{"formula": "gaseous AcOMe", "case": "name: methyl acetate", "xc": "binary-encounter-Bethe (BEB) theory on Hartree-Fock orbitals with an ωB97M-V threshold", "remark": "not checked against measurements", "electron collisional ionisation rate coefficient in a Maxwellian plasma with kT_e = 2 eV [m³/s]": 9.3e-17, "electron collisional ionisation rate coefficient in a Maxwellian plasma with kT_e = 3 eV [m³/s]": 9.6e-16, "electron collisional ionisation rate coefficient in a Maxwellian plasma with kT_e = 5 eV [m³/s]": 8e-15, "electron collisional ionisation rate coefficient in a Maxwellian plasma with kT_e = 10 eV [m³/s]": 5.2e-14}
{"formula": "amorphous In-Ga-Zn-O (In:Ga:Zn = 2:1:1)", "case": "In atom (neighbours O at 2.10, 2.11, 2.20 and 2.22 Å; H at 1.80 Å; nearest metal In at 3.28 Å; 1.8 Å from the defect) at an O vacancy holding one H (charge +1; as H on metal; the missing O was bonded to 3 In and 1 Zn; nearest metals In at 1.9 Å, In at 2.5 Å, Zn at 2.6 Å, In at 2.7 Å and In at 3.3 Å)", "xc": "HSE06 ΔSCF on r2SCAN geometries", "remark": "not checked against measurements; a learned potential made the glass; includes a lasting rearrangement of the glass; without the cell's charged background, about 0.2 eV higher per unit of positive charge", "In 3d core-level shift (CLS) from the mean In binding energy in the pristine film [eV]": -0.15}
{"formula": "clean (100) surface of TiN", "case": "reaction [C6H3N3]H* + RuO4 → [C6H3N3]ORuO2(OH)* at a full inhibitor layer of benzotriazole (bound by benzotriazole → C6H4N3* + ½ H2; 5.0 per nm²), less one molecule per cell,, lateral cell area: 1.78 nm²", "xc": "optB88-vdW//r2SCAN+rVV10", "remark": "not checked against measurements", "ΔE‡ relative to the separated reactants [eV]": 0.24, "energy of the adsorbed products relative to the separated reactants [eV]": -1.35}
{"formula": "rutile TiO2 supercell (8 formula units) with 2 La substituting for Ti and 2 Cl for O", "case": "stress-free P1 phase, most stable arrangement tested, ideal rutile frame with a ≤ b, single-domain state at fixed strain and 0 K", "xc": "GGA-PBEsol", "remark": "the same calculation in r2SCAN+rVV10 missed its lab check; the rutile cell is probably only metastable; the rutile cell is partly reconstructed; undoped rutile TiO2 comes out much too soft", "smallest eigenvalue of the static dielectric tensor": 11.8, "intermediate principal static dielectric constant": 23.9, "largest principal static dielectric constant": 47.4}